{"formula": "tetragonal PtNi3Al4 intermetallic", "sg": "P4/mmm, No. 123", "xc": "r2SCAN+rVV10", "calculated bandgap [eV]": 0.0}
{"formula": "hexagonal ordered GaSe0.5S0.5", "sg": "P6_3mc, No. 186", "case": "As_S center, 1-in-8 doping, with -1.5% equibiaxial strain parallel to (0001)", "xc": "PBE+D4", "remark": "doubtful: the moment doesn't fit the electron count, so bands are partly filled on this k-mesh", "calculated largest energy gap near the Fermi level [eV]": 0.938, "calculated energy gap between occupied and unoccupied states [eV]": 0.000}